Calculated properties

According to r²SCAN, ordered AgAlSe$_{1.5}$S$_{0.5}$ (C2) has a mean atoms-in-molecules (AIM) charge on Ag of 0.38 e, a mean atoms-in-molecules (AIM) charge on Al of 2.26 e, a mean atoms-in-molecules (AIM) charge on Se of -1.30 e and a mean atoms-in-molecules (AIM) charge on S of -1.39 e.

According to HSE06, La$_{2}$Ni$_{3}$Sb$_{4}$ (P$\bar{4}$m2) has a calculated energy gap of 0.0 eV.